Simulation summary

## AlCuRuNb (Pmmm, #47), V_Cu^{0}, calculated in a cell of 32 atoms
BLYP results
density of states N(E) averaged over approximately E_F ± 0.4 eV: 0.585 states/eV per atom

## MgZn7O8 (Amm2), Ag substituting for Zn (site 3 of 4), 1 in 14
PBEsol results
energy of substitution: 3.9 eV

## InGaSe2 (P-3m1)
LDA results
G_Hill: 16.13 GPa
Hill Young's modulus E_H: 41.04 GPa
elastic stiffness coefficient c11: 83.19 GPa
elastic stiffness coefficient c12: 25.23 GPa
elastic stiffness coefficient c13: 11.76 GPa

## half-Heusler CoMnSb (F-43m, #216), (110) face, thickness t = 8.2 Å
PBE results
surface energy: 1.4 J m-2